When one NH3 molecule in a-As2Se3 (at the bottleneck of one simulation cell, centered 2.09 Å from the nearest atom of the unperturbed glass, shortest guest–host contact N···As 2.48 Å) is calculated with PBE0-D3(BJ) on r²SCAN+rVV10 geometries (remark: not checked against measurements; a learned potential made the glass; a lower path may be missing; counted from a lower form of the glass), the diffusion barrier (highest point on the lowest-barrier path through the glass, relative to the lowest-energy site) is 0.67 eV.